TASK predicts that an O vacancy with 2 N in place of 2 O beside it near the interface of amorphous Al2O3 on bixbyite In2O3(001) (distance to interface 1: 0.0 Å, bixbyite In$_{2}$O$_{3}$ side) (remark: one site in one model; the defect moves or rebonds away from this site; includes a wider rearrangement of the stack; the same calculation in HSE06 missed its lab check) has an E(+3/0) − E$_{V}$ in bixbyite In$_{2}$O$_{3}$ of 1.97 eV.